Computed values

According to r2SCAN on r2SCAN+rVV10 geometries, a slab model of the monoclinic HfO2 (011) surface (P21/c, free-standing, 8 cation layers) (with 5 H2O taken up on each face per 37 Å² cell) (remark: not checked against measurements; some molecules are loosely bound and turn easily; sensitive to the arrangement of H) has an abs(E_vac(top face) − E_vac(bottom face)) of 0.02 eV. At the LAK on r2SCAN geometries level, a Zn atom (bonded to 4 O; 2.21 Å from the defect) at an O vacancy (charge +2; the missing O was bonded to 1 In and 2 Zn; nearest metals Zn at 2.2 Å, In at 2.4 Å, Zn at 3.0 Å, Ga at 3.1 Å and Ga at 3.2 Å) in low-density amorphous InGaZnO4 (5.24 g/cm³) (remark: such values missed their lab check; a learned potential made the glass) shows a ⁶⁷Zn quadrupole coupling constant (C_Q) of 31.0 MHz. At the ωB97X-D3(BJ) level, the transition state of the gas-phase reaction CoCp(CO) + Si(OH)(CH3)(OSiH3)2 → CoH(OSi(CH3)(OSiH3)2)Cp(CO) (triplet path; second reactant: a molecular model of a silanol beside a methyl; surface modeled: a low-k organosilicate) shows an absolute value of the imaginary frequency of 948 cm⁻¹, a net charge of the first reactant fragment from Hirshfeld population analysis of 0.26 e and a net spin population on the first reactant fragment of 2.03. At the HSE06 ΔSCF on r2SCAN geometries level, a Zn atom (neighbours O at 1.98, 2.00 and 2.06 Å; H at 1.67 Å; nearest metal Zn at 2.88 Å; 1.67 Å from the defect) at an O vacancy holding one H (charge -1; as H on metal; the missing O was bonded to 1 Ga and 2 Zn; nearest metals Zn at 1.8 Å, Zn at 2.1 Å, Zn at 2.7 Å, Zn at 2.7 Å and Ga at 2.9 Å) in Ga-Zn-O in the amorphous phase (Ga:Zn at. ratio 1:5) (remark: not checked against measurements; a learned potential made the glass; metals trap two of the electrons, and in HSE06 such forms are almost never as stable as charge +1; without the cell's charged background, about 0.2 eV higher per unit of positive charge) shows a Zn 2p chemical shift in binding energy, referenced to the average of all Zn sites in the defect-free film of -0.14 eV. According to r2SCAN meta-GGA, fcc Ir(100) with one adsorbed Ru atom per cell (118 Å² surface cell) has a mean length of the Ir–Ru bonds joining the added atoms to the substrate of 2.68 Å. At the transition-state theory on r2SCAN+rVV10 level, the reaction Ru(tmm)(CO)3 → C7H5O3Ru* + H* (by C-H scission; Ru(tmm)(CO)3 = tricarbonyl(trimethylenemethane)ruthenium) at a full inhibitor layer of trimethoxy(propyl)silane (bound by Si(nPr)(OMe)3 → SiC5H13O2* + CH2O* + ½ H2; 2.0 per nm²), less one molecule per cell, on bare tungsten(110) (1.48 nm² cell, gas at 10 Pa) (remark: not checked against measurements; the reference layer relaxed to a lower form; with estimated vibrations) shows a log10 of the net rate per site in s⁻¹ at 150 °C, for this reaction in the absence of competing ones of 4.2, a log10 of the net rate per site in s⁻¹ at 250 °C, for this reaction in the absence of competing ones of 4.2 and a log10 of the net rate per site in s⁻¹ at 350 °C, for this reaction in the absence of competing ones of 4.1. At the r2SCAN+rVV10 level, a free-standing (112) film of 6 cation layers cut from anatase (I41/amd) TiO2 (with 1 × (O replaced by 2 Cl) on each face per 29 Å² cell) (remark: the same calculation in HSE06 missed its lab check; the k-mesh can miss a band edge) shows an ionisation potential from the bulk valence band maximum averaged over the two faces of 8.82 eV. At the HSE06 + one-dimensional multiphonon theory level, a P-site vacancy (V_P) in cubic indium(III) phosphide (F-43m, no. 216) (net spin 1 μB at charge 0 and 0 μB at charge -1) (remark: one charge is never the lowest (negative U); other routes probably dominate; such values missed their lab check badly, and real capture can be far faster) shows a σn (direct multiphonon, 300 K, q = 0) of 2.3e-17 cm², a σn (direct multiphonon, 150 K, q = 0) of 4.4e-17 cm², a σn (direct multiphonon, 450 K, q = 0) of 1.5e-17 cm², a direct multiphonon electron capture coefficient at 300 K for the defect in charge state 0 of 9.4e-10 cm³/s and an Ea of the electron capture cross section around 300 K, defect initially in charge state 0 of -0.02 eV.